Calculations on TiNb2C3 (Immm) with SevenNet-0 (machine-learned potential) yield a bulk modulus of 285 GPa.

Calculations on ordered Sr0.5Ca0.5F2 (P4/mmm) with r²SCAN yield a bulk modulus of 81 GPa.

With MACE-MPA-0 (machine-learned potential), we obtain for Cs2SiAsP (Ima2) a bulk modulus of 23 GPa.

With MACE-MPA-0 (machine-learned potential), we obtain for Ru2PtNi (Cm) a bulk modulus of 260 GPa.

With MACE-MPA-0 (machine-learned potential), we obtain for ScIn3O6 (R3) a bulk modulus of 156 GPa.

With SevenNet-0 (machine-learned potential), we obtain for Sc4AlInN6 (C2/m) a bulk modulus of 210 GPa.

With MACE-MPA-0 (machine-learned potential), we obtain for Co4Cu3 (P3m1) a bulk modulus of 163 GPa.

With PET-OMat-S (machine-learned potential), we obtain for AlInP2 (P-4m2) a bulk modulus of 71 GPa.

Calculations on BaSrHf2O6 (Cmmm) with SevenNet-0+D3(BJ) (machine-learned potential) yield a bulk modulus of 168 GPa.

With SevenNet-l3i5 (machine-learned potential), we obtain for CoNiCuPd (Pmm2) a bulk modulus of 181 GPa.

With MACE-MPA-0 (machine-learned potential), we obtain for Ga2CO (P3m1) a bulk modulus of 116 GPa.

Calculations on GaBP2 (P3m1) with MACE-MPA-0 (machine-learned potential) yield a bulk modulus of 93 GPa.

With PET-OMat-S (machine-learned potential), we obtain for PdAsP (Cc) a bulk modulus of 91 GPa.

Calculations on Na8TiSn3O12 (C2) with MACE-MPA-0 (machine-learned potential) yield a bulk modulus of 81 GPa.

With PET-MAD-S 1.6 (machine-learned potential), we obtain for Li2RhPtGa4 (R-3m) a bulk modulus of 99 GPa.

With EAM (force field), we obtain for W5Mo2 (C2/m) a bulk modulus of 294 GPa.

Calculations on Ga2AlIn3P4As2 (Cm) with PBEsol yield a bulk modulus of 70 GPa.

With PBEsol, we obtain for Ga3AlN3P (Cm) a bulk modulus of 148 GPa.

Calculations on ordered Sb2Se0.5Te2.5 (C2/m) with PET-OMat-S (machine-learned potential) (remark: doubtful: it relaxed to a cell whose proportions differ from the given one's by over 8%) yield a bulk modulus of 17 GPa.

With PET-OMAD-S (machine-learned potential), we obtain for MoW2GeSi5 (Cm) a bulk modulus of 206 GPa.

Calculations on BaSrZrMnO6 (Pmmm) with PET-OMat-S (machine-learned potential) (remark: not the ground state) yield a bulk modulus of 137 GPa.

With PET-OMat-S (machine-learned potential), we obtain for NbMn (R-3m) a bulk modulus of 191 GPa.

Calculations on CdZn4S4Se (R3m) with PBE yield a bulk modulus of 62 GPa.

With PBE, we obtain for Ga3Al3As3Bi2Sb (Cm) a bulk modulus of 51 GPa.

Calculations on Al4InAs3Sb2 (Cm) with PET-MAD-S 1.6 (machine-learned potential) yield a bulk modulus of 57 GPa.

With EAM (force field), we obtain for TaW2Mo2 (C2/m) a bulk modulus of 266 GPa.

With MACE-MPA-0+D3(BJ) (machine-learned potential), we obtain for LuAl2GaO6 (Cm) a bulk modulus of 162 GPa.

Calculations on Ga8AlInAs10 (P-4) with GFN1-xTB (tight binding) yield a bulk modulus of 58 GPa.

Calculations on CsKTl2O2 (P-1) with PBEsol yield a bulk modulus of 20 GPa.

With PBE, we obtain for WTiO4 (I-4m2) a bulk modulus of 176 GPa.

With SevenNet-0 (machine-learned potential), we obtain for TiSnS4 (Imma) a bulk modulus of 36 GPa.

Calculations on MgP2O6 (magnesium metaphosphate) (C2/m) with LDA yield a bulk modulus of 59 GPa.